Computed values

At the DFT-r2SCAN level, Ti7VN8 (Fm-3m) shows an average on-site IFC (Ti) of 197 N/m, an average on-site IFC (V) of 186 N/m and an average on-site IFC (N) of 241 N/m.
At the HSE06 + SOC level, BiSc3S6 (P2_1/m) shows an intrinsic carrier concentration at 900 K of 9.8e+14 cm⁻³.
At the DFT-r2SCAN level, Cs2LiPO4 (Cmc2_1) (at T = 300 K) shows a median group velocity v_g of the heat carriers in the most thermally resistive direction of 1.4 km/s and a median τ_ph (heat carriers, lowest-κ direction) of 9.1 ps.
According to r2SCAN+U, olivine FePO4 (Pnma) has a net magnetic moment μ of 0.00 μB per atom.